Computed values

Calculations on tetragonal CaGa2In2 (100) [I4/mmm] (4.6 Å thick film) with mTASK (remark: doubtful) yield a density of states within about 0.2 eV of the Fermi level of 0.419 states/eV per atom.

With LDA+U, we obtain for Mn_Rh in rhombohedral O6RhSr3Y [R-3c] (substitution level 1/4) a net spin moment of the cell of 4 μB and a largest spin moment on one atom of 3.755 μB.

With r²SCAN, we obtain for neutral V_Ga in tetragonal AlGa2Hf2 [P4/mbm] (40-atom host supercell) a mean outward shift of the defect site's first shell of neighbours of -0.088 Å and a largest shift of a host atom of 0.189 Å.

With PBEsol, we obtain for a (111) thin film of Mn3Rh (film thickness ~8 Å) a density of states within about 0.2 eV of the Fermi level of 1.354 states/eV per atom.

With PET-OMat-S (machine-learned potential), we obtain for hexagonal GeHfTi [P-62m] a lowest optical phonon at the zone centre (negative if imaginary) of 99.22 cm⁻¹.

Calculations on neutral V_Si (4-fold site) in tetragonal ordered CaPt2Sn0.5Si1.5 [P-4m2] (30-atom cell, μi = μi(pure element)) with BLYP (remark: doubtful: it includes the strain energy of another functional's geometry) yield a formation energy of -0.60 eV.

Calculations on orthorhombic Al2Au2Zn (010) [Pmmn] (10.8 Å thick film) with SOGGA (remark: doubtful) yield a density of states within about 0.2 eV of the Fermi level of 0.274 states/eV per atom.

With r²SCAN, we obtain for orthorhombic ordered In0.6Ga0.4As0.2Sb0.8 [Imm2] a lattice constant a of 4.454 Å, a lattice constant b of 4.455 Å, a lattice constant c of 31.52 Å, a density of 5.554 g/cm³, a mean distance to the nearest neighbour of 2.702 Å and a shortest distance between two atoms of 2.676 Å.

With HSE12+SOC, we obtain for orthorhombic ordered In0.5Ga0.5As0.5Sb0.5 (110) [P2221] (8.6 Å thick film) (remark: doubtful: it includes the strain energy of another functional's geometry) a surface energy of 0.47 J/m².

Calculations on tetragonal BMo4Si [P4/mcc] with PBEsol yield a density of states within about 0.4 eV of the Fermi level of 0.706 states/eV per atom.

Calculations on tetragonal ClFRb (100) [I4/mmm] (7.9 Å thick film) with HSE06 yield an electron affinity of 2.18 eV.

With r2SCAN+D3(BJ), we obtain for a free-standing 2D crystal of monoclinic HfSe6TaTi [Cm] (layer number N = 1) a cleavage energy of 0.41 J/m².